rhombohedral Cu₂ZnSi [R3m] by HSE06 => calculated energy gap 0.0 eV
monoclinic RaBiO₃ [C2/m] by HSE06 => calculated energy gap 0.5 eV